First-principles data

1. gaseous Si(NH2)(OMe)3, name: aminotrimethoxysilane: binary-encounter-Bethe (BEB) theory on Hartree-Fock orbitals with an ωB97M-V threshold (remark: not checked against measurements) 70 eV total electron ionisation (EI) cross-section 17.1 Å², 100 eV total electron ionisation (EI) cross-section 17.2 Å², 200 eV total electron ionisation (EI) cross-section 14.3 Å², 500 eV total electron ionisation (EI) cross-section 8.66 Å², 1000 eV total electron ionisation (EI) cross-section 5.32 Å²
2. gallium(III) nitride (GaN), pair made of a N vacancy defect and an As-on-N substitution (Vac_N–As_N), charge 0, spin 1/2, about Cs symmetry, nucleus: Ga with 4 N at 1.94 to 1.95 Å, 3.2 Å from the atom with the most spin, mean of 2 alike: DFT-HSE06 (remark: the isotropic part lacks core polarization) ⁶⁹Ga isotropic hyperfine coupling 42.7 MHz, dipolar hyperfine coupling T(⁶⁹Ga) (A∥ = A_iso + 2T) 2.21 MHz
3. gas-phase dissociative electron attachment e⁻ + AlMe(OMe) → Al(OMe) + CH3⁻: r2SCAN-D4//ωB97X-D3(BJ) (remark: not checked against measurements) thermodynamic energy threshold E_thr at 0 K 1.61 eV
4. Al(N(CH3)2)F* → Al(N(CH3)2)* + F* on the Al/Rh-terminated RhAl(110) surface: harmonic transition-state theory on rev-vdW-DF2 (remark: this method missed its lab check on barriers) 200 °C forward rate constant, log10(k/s⁻¹) 2.0, 300 °C forward rate constant, log10(k/s⁻¹) 4.0, 400 °C forward rate constant, log10(k/s⁻¹) 5.5, lg(k_rev/s⁻¹) at 300 °C, site-normalised, unit coverages 11.3